With collision-limit rate theory on PBE0-D3(BJ)//ωB97X-D3(BJ), we obtain for Zr(NH<sub>2</sub>)<sub>2</sub>F<sub>2</sub> + NH<sub>3</sub> → Zr(NH<sub>2</sub>)<sub>3</sub>F + HF (gas-phase protonolysis) (remark: the same calculation in ωB97M-V missed its lab check on rates; no saddle was found, and the real rate may be far lower) a log10 of an upper bound on the rate constant in cm³ molecule⁻¹ s⁻¹ (100 °C, high-pressure limit) of -25.6, a log10 of an upper bound on the rate constant in cm³ molecule⁻¹ s⁻¹ (200 °C, high-pressure limit) of -22.2, a log10 of an upper bound on the rate constant in cm³ molecule⁻¹ s⁻¹ (300 °C, high-pressure limit) of -19.9 and a log10 of an upper bound on the rate constant in cm³ molecule⁻¹ s⁻¹ (400 °C, high-pressure limit) of -18.3.